{"formula": "InGa2AsP2", "sg": "Imm2", "case": "temperature: 300, carriers: holes, doping: 19", "xc": "DFT-r2SCAN", "deformation potential E_def of the valence band [eV]": 3.4, "ε∞ used in AMSET": 10.2}